DFT results

amorphous Si3N4 with 4.3 NH2 and 4.3 NH per nm², methanesulfonic acid adsorbed, 1.16 nm² cell
functional: r²SCAN+rVV10
remark: one patch of a glass that a learned potential made; the slab has a lower form
closest H···N contact, H of the molecule to N of the surface: 1.52 Å
closest O···H contact, O of the molecule to H of the surface: 2.10 Å
largest relative O–H bond length change (elongation) in the adsorbed molecule: 11 %
Q_Bader(adsorbate): -0.13 e